Simulation summary

Formula, Case, Theory, Remark, Principal ⁶⁹Ga hyperfine value (smallest in size) [MHz], Principal ⁶⁹Ga hyperfine value (middle in size) [MHz], Principal ⁶⁹Ga hyperfine value (largest in size) [MHz]
α-gallium mononitride, "Rh_i defect, charge 0, spin 1/2, about C1 symmetry, nucleus: Ga with 4 N at 1.91 to 2.04 Å and 1 Rh at 2.50 Å, 2.5 Å from the atom with the most spin", hybrid DFT (HSE06), the isotropic part lacks core polarization, -37.7, -49.2, -51.1